Calculated properties

| compound | space group | system | method | hole mobility calculated with full matrix elements [cm² V⁻¹ s⁻¹] |
|---|---|---|---|---|
| InAlTe2 | P63mc | carriers: holes | full matrix elements in PBEsol, on HSE06's bands | 190 |
| Cd2GeSiP4 | #82 | carriers: holes | full matrix elements in PBEsol, on HSE06's bands | 320 |